## V2Pd8Ag (C2/m)
DFT (r2SCAN) results
Vzz at the V nucleus: 1.00 ×10²¹ V/m²
asymmetry parameter of the electric field gradient at V: 0.85
V NQCC (absolute value): 1.26 MHz
frequency of the uppermost V NQR line: 0.249 MHz
Vzz at the Ag nucleus: -1.91 ×10²¹ V/m²
asymmetry parameter of the electric field gradient at Ag: 0.44

## ScTi2Zn9 (R-3m, no. 166)
DFT (r2SCAN) results
scandium 3d occupation number per atom: 2.2
barycentre of the filled part of the Sc 3d band referenced to the Fermi energy: -1.69 eV
titanium 3d occupation number per atom: 3.2
barycentre of the filled part of the Ti 3d band referenced to the Fermi energy: -1.29 eV
zinc 3d occupation number per atom: 10
barycentre of the filled part of the Zn 3d band referenced to the Fermi energy: -7.70 eV

## C12H10Br2N2Zn (P-1, no. 2)
r2SCAN+rVV10 results
formation energy per atom: -0.1 eV atom⁻¹

## ThSnCl6 (P-31c, no. 163)
r2SCAN+rVV10 results
electron effective mass in the ab plane: 5.8 m_e
electron effective mass along c: 3.1 m_e

## Ti4BC2 (Cmcm, no. 63)
DFT (r2SCAN) results
compression modulus: 208 GPa

## α-YbH2
DFT (r2SCAN) results
ytterbium 5d occupation number per atom: 1.6
DOS-weighted average of E − E_VBM over occupied Yb 5d states: -4.72 eV
ytterbium 4f occupation number per atom: 13.8
DOS-weighted average of E − E_VBM over occupied Yb 4f states: -0.17 eV
hydrogen 1s occupation number per atom: 1.1
DOS-weighted average of E − E_VBM over occupied H 1s states: -5.03 eV

## Na2InVBr6 (P1, no. 1)
r2SCAN+U+rVV10 results
volume per atom: 29 Å^3/atom

## Na3AsBr6 (P21/c, no. 14)
r2SCAN+rVV10 shifted to the HSE06 gap results
refractive index n at 5° from [100] (λ = 589 nm): 2.20
refractive index at 589 nm for light polarized along b: 2.22
refractive index approximately perpendicular to (001) at a wavelength of 589 nm: 2.22

## Li4CoCrO6 (C2, no. 5)
r2SCAN+U shifted to the HSE06 gap results
calculated absorption onset energy minus bandgap: 0.05 eV
direct optical absorption onset E_onset at 10 μm⁻¹: 3.45 eV
α_dir(589 nm): 0.00 per μm
theoretical maximum power conversion efficiency of a 0.5 μm thick solar cell from direct absorption: 12.5 %

## NiRh3B3 (R-3, no. 148)
DFT (r2SCAN) results
R at λ = 450 nm: 45 %
R at λ = 550 nm: 48 %
R at λ = 633 nm: 48 %
R at λ = 650 nm: 49 %

## Na2Cr2TiS6 (C2/m, no. 12)
DFT (r2SCAN) results
compression modulus: 51 GPa

## CsTlMoBr6 (P-31c, no. 163)
r2SCAN+U+rVV10 results
opposite-spin valence band edge below the VBM: 0.77 eV
energy of the other spin channel's band edge above the conduction band minimum: 2.74 eV

## ordered TiIn0.75Al0.25 (P4/mmm, no. 123)
DFT (r2SCAN) results
ωp: 3.06 eV
rms Fermi velocity ⟨v_F²⟩^(1/2): 3.22 ×10⁵ m/s
resistivity–mean free path product (ρλ): 18.7 ×10⁻¹⁶ Ω m²
minimum plasma energy ħω_p: 1.69 eV
plasma frequency along the direction where it is highest: 3.55 eV
ρλ product along the best axis: 13.6 ×10⁻¹⁶ Ω m²

## AlTi3N2 MAX phase
DFT (r2SCAN) results
remark: metallic, and in good metals electrons carry most of the heat
electronic contribution to the thermal conductivity at 300 K (Wiedemann–Franz law): 11 W/(m K)
Pugh ratio (K/G): 1.42
compressional wave velocity: 9.00 km s⁻¹
vt: 5.43 km s⁻¹
average speed of sound: 6.00 km s⁻¹
Debye temperature θD: 784 K
minimum phonon thermal conductivity: 2.1 W/(m K)

## MgTaNiIr (F-43m, no. 216)
DFT (r2SCAN) results
Pugh ratio (K/G): 2.46
compressional wave velocity: 4.91 km s⁻¹
vt: 2.52 km s⁻¹
average speed of sound: 2.82 km s⁻¹
Debye temperature θD: 343 K
minimum phonon thermal conductivity: 0.92 W/(m K)

## Sc2GaAs (Cmcm, no. 63)
DFT (r2SCAN) results
distance between nearest gallium atoms: 2.55 Å
minimum scandium–arsenic bond distance d_min: 2.63 Å

## BaPb2S3 (Immm, no. 71)
r2SCAN+rVV10 results
energy spacing of the two uppermost valence bands: 0.52 eV

## Li2Cr2O7·2H2O (C2/c)
DFT (r2SCAN) results
volume per atom: 11 Å^3/atom

## C17H13ClFNO3 (P-1, no. 2)
r2SCAN+rVV10 results
average QTAIM atomic volume of C: 9.4 Å³
average QTAIM atomic volume of H: 6.3 Å³
average QTAIM atomic volume of O: 16.1 Å³
average QTAIM atomic volume of N: 11.6 Å³
average QTAIM atomic volume of Cl: 27.9 Å³
average QTAIM atomic volume of F: 15.5 Å³

## LiYbSb (Pnma)
DFT (r2SCAN) results
calculated electronic band gap: 0.0 eV

## ordered Ga0.8Al0.2Sb (R3m, no. 160)
r2SCAN+rVV10 results
electron effective mass in the ab plane: 0.049 m_e
electron effective mass along c: 0.066 m_e

## RbCdP (P-6m2, no. 187)
r2SCAN + SOC results
r2SCAN band gap with spin-orbit coupling: 0.56 eV

## Cu4Au3Ga4 (P1, no. 1)
DFT (r2SCAN) results
DOS at EF: 0.27 per eV per atom

## Sr2AuGa (P21/m, no. 11)
DFT (r2SCAN) results
hyperbolic window width: 0.00 eV
mean ε2 over 800–2500 nm (interband only, no Drude term): 30